Simulation summary

## InGa3Al2P6 (Pm)
DFT-PBE results
theoretical lowest direct band-gap energy E_dir: 1.529 eV